Simulation summary

Q: What does r²SCAN+U give for CdI2-type VBr2 [P-3m1]?
A: The crystal density is 4.29 g/cm3 and the energy relative to the most stable decomposition products is -220 meV atom⁻¹.
In experiments on it, the density is 4.58 g/cm³ (298 K).

Q: What does r2SCAN give for Pd6Au2B [P-3m1]?
A: The crystal density is 13.02 g/cm3, the energy relative to the most stable decomposition products is -29 meV atom⁻¹, the atomisation energy per atom is 4.39 eV per atom and the density of states at the Fermi level is 0.30 per eV per atom.

Task: estimate the r2SCAN result for Rb2C2O4(CO3) [P21].
Answer: crystal density 2.59 g/cm3, energy relative to the most stable decomposition products 58 meV atom⁻¹ and atomisation energy per atom 5.25 eV per atom

Q: What does r2SCAN give for ThPtP [P-6m2]?
A: The crystal density is 12.40 g/cm3, the energy relative to the most stable decomposition products is -43 meV atom⁻¹, the atomisation energy per atom is 6.48 eV per atom and the density of states at the Fermi level is 0.68 per eV per atom.

Task: estimate the r²SCAN+U result for FeReF7 [P1].
Answer: crystal density 4.73 g/cm3

Q: What does r²SCAN+U+rVV10 give for Bi2MnGaO6 [C2/c]?
A: The crystal density is 8.77 g/cm3 and the energy relative to the most stable decomposition products is 40 meV atom⁻¹.

Task: estimate the r2SCAN result for K4As2O7I2 [C2].
Answer: crystal density 3.13 g/cm3, energy relative to the most stable decomposition products 59 meV atom⁻¹ and atomisation energy per atom 3.65 eV per atom

Task: estimate the PBE result for Mn3Co3Ge2S [P-62m].
Answer: crystal density 7.77 g/cm3, energy relative to the most stable decomposition products 102 meV atom⁻¹, atomisation energy per atom 4.35 eV per atom and density of states at the Fermi level 0.64 per eV per atom

Q: What does r2SCAN give for gamma-Y2Si2O7 [P21/c]?
A: The crystal density is 4.05 g/cm3, the energy relative to the most stable decomposition products is -22 meV atom⁻¹ and the atomisation energy per atom is 6.91 eV per atom.
When it is measured, the density is 4.04 g/cm³ (γ, theoretical (X-ray) density).

Q: What does r2SCAN give for Cs2NiO3 [C2/m]?
A: The crystal density is 4.20 g/cm3 and the atomisation energy per atom is 3.59 eV per atom.

Q: What does r²SCAN+U give for Lu2CoGaO6 [P31m]?
A: The crystal density is 8.12 g/cm3, the energy relative to the most stable decomposition products is 44 meV atom⁻¹ and the density of states at the Fermi level is 0.01 per eV per atom.

Task: estimate the LAK result for Li6AlP3 [I-4m2].
Answer: crystal density 1.81 g/cm3 and energy relative to the most stable decomposition products 60 meV atom⁻¹

Task: estimate the r2SCAN result for EuHg3 [P63/mmc].
Answer: crystal density 12.07 g/cm3, atomisation energy per atom 1.37 eV per atom and density of states at the Fermi level 0.58 per eV per atom

Task: estimate the r2SCAN result for CaCuP [P63/mmc].
Answer: crystal density 4.07 g/cm3, energy relative to the most stable decomposition products -133 meV atom⁻¹, atomisation energy per atom 4.12 eV per atom and density of states at the Fermi level 0.04 per eV per atom

Task: estimate the r²SCAN+rVV10 result for I-Cu2WS4.
Answer: crystal density 4.96 g/cm3, energy relative to the most stable decomposition products 39 meV atom⁻¹ and atomisation energy per atom 4.66 eV per atom

Task: estimate the r²SCAN+U result for Mn2Fe3Ti3O12 [P1].
Answer: crystal density 4.79 g/cm3

Q: What does r2SCAN give for SrMgN2 [P63/mmc]?
A: The crystal density is 4.24 g/cm3, the energy relative to the most stable decomposition products is 343 meV atom⁻¹ and the atomisation energy per atom is 3.72 eV per atom.

Q: What does PBE give for Mo4BeB3 [I4/mcm]?
A: The crystal density is 8.09 g/cm3, the energy relative to the most stable decomposition products is 91 meV atom⁻¹, the atomisation energy per atom is 6.32 eV per atom and the density of states at the Fermi level is 0.57 per eV per atom.

Q: What does r²SCAN+rVV10 give for Ba2SiTe4 [P21/m]?
A: The crystal density is 5.20 g/cm3, the energy relative to the most stable decomposition products is 3 meV atom⁻¹ and the atomisation energy per atom is 4.04 eV per atom.
In experiments on it, the density is 5.22 g/cm³ (monoclinic).

Task: estimate the r²SCAN+rVV10 result for MnNi3Sb2 [R-3m].
Answer: crystal density 8.18 g/cm3, energy relative to the most stable decomposition products 129 meV atom⁻¹, atomisation energy per atom 4.13 eV per atom and density of states at the Fermi level 0.63 per eV per atom

Q: What does r²SCAN+rVV10 give for Na2Mg3Cl8 [R-3m]?
A: The crystal density is 2.24 g/cm3, the energy relative to the most stable decomposition products is 4 meV atom⁻¹ and the atomisation energy per atom is 3.60 eV per atom.

Task: estimate the r²SCAN+U result for Sr2CoO4 [Cmmm].
Answer: crystal density 5.42 g/cm3

Task: estimate the PBE result for Cs3TeI [Pnma].
Answer: crystal density 3.65 g/cm3, energy relative to the most stable decomposition products 46 meV atom⁻¹ and atomisation energy per atom 2.38 eV per atom

Task: estimate the r2SCAN result for LaCo3B2 [P6/mmm].
Answer: crystal density 8.23 g/cm3, energy relative to the most stable decomposition products 96 meV atom⁻¹, atomisation energy per atom 5.35 eV per atom and density of states at the Fermi level 0.34 per eV per atom